Computed values

Within DFT (r2SCAN), the (0001) surface plane of hcp Fe (P6$_{3}$/mmc) (top layer Fe, then Fe) is found to have a change in distance of the outermost Fe atoms from the slab midplane on relaxation of -0.06 angstrom.

Within DFT (r2SCAN), the (010) surface plane of Th$_{2}$NiB$_{10}$ (Pbam) (top layer B, then Ni and, on the other side, top layer 2 B, then Th) is found to have an average surface formation energy of 2.50 J/m2 and a directionally averaged mean tensile surface stress f of 1.1 N/m.

Within r²SCAN with HSE06 band edges, a silver antisite on the cadmium site in AgCd$_{2}$AlO$_{4}$ (I-42m) (remark: further charges may be stable) is found to have a zero-phonon line for electron capture in charge state 0 of 0.41 eV, a relaxation energy E$_{rel}$ (electron capture, initial charge 0) of 0.59 eV, a ⟨ħω⟩ (e⁻ capture, initial q = 0) of 49 meV and a classical electron capture barrier ΔE$_{b}$ (initial charge 0) of 0.01 eV.

Within r²SCAN+rVV10, the (100) surface of BiS2 (P21) (ending in S over S and BiS) is found to have a surface formation energy of 0.56 J/m2.

Within DFT (r2SCAN), an excess electron self-trapped as a small polaron in SrTaF$_{7}$ (P2$_{1}$/m) is found to have a trapping energy E$_{trap}$ of 1.27 eV, a level position below the CBM of 2.66 eV, a lattice distortion energy of 1.39 eV and a hopping activation energy E$_{a}$ of 0.36 eV.

Within hybrid DFT (HSE06), a tellurium vacancy in zinc blende ZnTe (remark: v_Te can rearrange into a lower defect; shallow levels aren't counted) is found to have a highest stable charge state of 2 e and a lowest stable charge state of 0 e.

A neutral selenium vacancy in Sb$_{2}$TeSe$_{2}$ (R3m) (3a position, fractional coordinates 0, 0, 0.6, selenium-rich environment) was studied in r²SCAN+rVV10, where its total moment difference (final − initial) equals 0.0 μB.

Within DFT (r2SCAN), the (111) surface plane of La$_{3}$YO$_{6}$ (Ia-3) (top layer 3 O, then 3 O and 3 O) is found to have an occupied surface-state level above the bulk VBM of 0.33 eV and a half the trace of the surface stress tensor (tensile positive) of 0.4 N/m.